DFT results

α-cristobalite SiO$_2$(101) slab terminated by 4.9 single Si–OH groups per nm² of surface, etch step (*O)3HfF + HF(g) → (*O)2HfF2···*OH (HF adding across the Hf-O back bond; Hf in place of the reacting Si atom), 1.63 nm² cell; HSE06-D3(BJ)//r2SCAN+rVV10; theoretical band gap of the thin slab before the reaction step, including surface states 7.66 eV; position of the slab's highest filled level prior to reaction, with the vacuum level set to zero -9.11 eV; lowest unoccupied level of the slab relative to the vacuum level before reaction -1.45 eV; theoretical electronic band gap of the thin slab in the transition structure, with surface states included 7.70 eV; theoretical band gap of the thin slab with adsorbed products, including surface states 7.67 eV
Si(110):H (1 H per top Si), etch step (*Si)(*SiH)2SiH + NH3(g) → (*Si)(*SiH)SiH(NH2) + *SiH2 (NH3 breaking the Si-Si chain bond), 1.25 nm² cell; HSE06-D3(BJ)//r2SCAN+rVV10 (remark: its k-points omit Γ, so the gap may be too wide); theoretical band gap of the thin slab before the reaction step, including surface states 2.51 eV; position of the slab's highest filled level prior to reaction, with the vacuum level set to zero -5.54 eV; lowest unoccupied level of the slab relative to the vacuum level before reaction -3.03 eV; theoretical electronic band gap of the thin slab in the transition structure, with surface states included 2.23 eV; theoretical band gap of the thin slab with adsorbed products, including surface states 2.48 eV
a-Si$_3$N$_4$ with 4.3 NH$_2$/nm² and 4.3 NH/nm², etch step (*N)3SiF + HF(g) + NH3(g) → (*N)2SiF2 + *NH + NH3(g) (HF breaking the Si-N back bond, with NH3 as the proton's relay), at the Si that starts bonded to F at 1.61, N at 1.74, N at 1.74 and N at 1.75 Å, whose 1.74 Å bond breaks, 1.16 nm² cell; HSE06-D3(BJ)//r2SCAN+rVV10 (remark: one patch of a glass that a learned potential made; one site of one small amorphous model; the surface is metastable, as it has a lower form); theoretical band gap of the thin slab before the reaction step, including surface states 4.51 eV; position of the slab's highest filled level prior to reaction, with the vacuum level set to zero -5.37 eV; lowest unoccupied level of the slab relative to the vacuum level before reaction -0.86 eV